DFT (r2SCAN) run on Cu₂TeBr (P4mm, No. 99) finished: energy of formation = -0.22 eV per atom
DFT (r2SCAN) run on Sc₂CoP (Amm2, No. 38) finished: spin polarisation of the current, negative for the minority spin = 0.00 %, lowest plasma frequency of any direction = 1.64 eV, highest plasma frequency of any direction = 3.16 eV, resistivity times mean free path = 27.3 10⁻¹⁶ Ω m², resistivity times mean free path, along the best axis = 15.6 10⁻¹⁶ Ω m², resistivity times mean free path, along the worst axis = 56.0 10⁻¹⁶ Ω m²